Compound; Space group; Case; Method; Remark; Conduction band minimum below the vacuum level [eV]
ordered In0.5Ga0.5Se; P3m1; 2D form, N = 2 layers; PBE+D3; doubtful; 4.92